wurtzite GaN [P63mc] was studied in r2SCAN+D3(BJ)-ATM, where its computed widest gap near the Fermi level equals 2.395 eV and its computed gap between filled and empty levels equals 2.395 eV. In the lab, it shows a band gap of 3.42 eV (wurtzite, 300 K).
Within r2SCAN, YZn2Sn2(001) surface [No. 63] (8.6 Å slab) is found to have a density of states within about 0.2 eV of the Fermi level of 0.552 states/eV per atom.
K_Sr in SrLa2SnO6 [No. 148] (1/4 substitution) was studied in MACE-MPA-0 (machine-learned potential), where its substitution energy equals 3.00 eV.
Ge_Al in PdNi4AlP [No. 123] (1/4 substitution) was studied in r2SCAN, where its lattice constant a equals 3.628 Å, its lattice constant c equals 6.339 Å, its mean distance from the doped site to its 12 nearest neighbours equals 2.603 Å and its change in volume per atom equals 0.272 %.
ScTiNi(001) surface [No. 62] (14.7 Å slab) was studied in HISS, where its work function equals 2.70 eV.
Within HSE06, Cd_Hg^{×} in Cd4HgZnSe6 [No. 156] (48-site supercell, all Δμ = 0 relative to the elemental phases) is found to have a defect formation energy of -0.92 eV.
Cr_Fe (site 2 of 2) in MnFe3Al4 [No. 123] (1/12 substitution) was studied in r2SCAN (remark: doubtful: the cells may be in different spin or electronic states, so their differences needn't come from the stated change), where its substitution energy equals -0.36 eV.
Sn4SeS3Te4 [No. 8] was studied in HSEsol, where its density of states within about 0.4 eV of the Fermi level equals 0.178 states/eV per atom.
Within HSE06, a 2D slab of Hf3Zr2S2Se8 is found to have a computed widest gap near the Fermi level of 1.389 eV and a computed gap between filled and empty levels of 1.389 eV.
Within PBEsol, the (100) surface of V5Ru2Fe [I4/mmm] (10.3 Å film) is found to have a work function of 4.80 eV.
Within MS-PBEl, Au_Fe in Cs4FeO3 [No. 2] (1/4 substitution) is found to have a net spin moment of the cell of 11 μB and a largest spin moment on one atom of 3.398 μB.
S_Se in AgGaSe2O8 [No. 12] (1/8 substitution) was studied in r2SCAN, where its lattice constant a equals 8.114 Å, its lattice constant b equals 5.370 Å, its lattice constant c equals 7.272 Å, its mean distance from the doped site to its 4 nearest neighbours equals 1.484 Å and its change in volume per atom equals -0.857 %.
Within PBEsol, Ru substituting for Co (next to 9 Co, 1 Fe and 2 Ni) in FeCo7Ni2 [P-1] (1 in 21) is found to have a density of states within about 0.4 eV of the Fermi level of 1.185 states/eV per atom, a spin polarisation near the Fermi level of -43.62 %, a net spin moment of the cell of 43.83 μB and a largest spin moment on one atom of 2.636 μB.
Within r2SCAN, In4GaAl3P8 [No. 6] is found to have a lattice constant a of 6.960 Å, a lattice constant b of 4.021 Å and a lattice constant c of 13.37 Å.
BeHg5Te6(010) surface [No. 8] (13.5 Å slab) was studied in SCAN, where its electron affinity equals 4.45 eV.
The (100) surface of Al6PAs5 [C2] (12.0 Å film) was studied in TASK, where its ionization energy equals 5.81 eV.
Within SCAN+rVV10, Vac_Hf^{×} in Hf2Cr3Mn [No. 166] (24-site supercell, all Δμ = 0 relative to the elemental phases) (remark: doubtful: it includes the strain energy of another functional's geometry) is found to have a defect formation energy of 5.39 eV.
CrRh2Co(100) surface [No. 139] (5.6 Å slab) was studied in r2SCAN, where its density of states within about 0.2 eV of the Fermi level equals 1.200 states/eV per atom, its spin polarisation near the Fermi level equals 15.60 % and its largest spin moment on one atom equals 3.392 μB.
Within r2SCAN, NiAlP(110) surface [No. 216] (7.7 Å slab) is found to have a surface energy of 1.17 J/m2.
Within r2SCAN, Vac_In^{×} (site 5 of 5) in ScIn5N6 [No. 156] (periodic cell with 36 atoms) is found to have a net spin moment of the cell of 3 μB.
Within r2SCAN+rVV10, the (001) surface of NiSeS [P213] (11.3 Å film) is found to have a work function of 4.98 eV.
Pt_Pd (next to 4 Ag, 2 La and 6 Pd) in LaPd5Ag2 [No. 12] (1/20 substitution) was studied in r2SCAN (remark: doubtful: the average over energy may be far from the value at the Fermi level itself, and can even change the other way), where its density of states within about 0.4 eV of the Fermi level equals 0.287 states/eV per atom.
Mn_Ru in rutile-type RuO2 (1/8 substitution) was studied in HSE06 (remark: doubtful: the cells may be in different spin or electronic states, so their differences needn't come from the stated change), where its substitution energy equals -4.01 eV.
Nb8In(110) surface [No. 139] (13.9 Å slab) was studied in HSE06, where its density of states within about 0.2 eV of the Fermi level equals 0.861 states/eV per atom.